According to DFT-r2SCAN, PaAs (Fm-3m) has a magnetization M of 0.0 μ_B/atom.